{"compound": "CoNiPtCu4", "space_group": "C2/c", "method": "r²SCAN", "remark": "doubtful: it includes the strain energy of another functional's geometry", "alloy formation enthalpy from the Immm parent compounds CoPt2Cu4 and CoNi2Cu4 [meV/atom]": 0.335}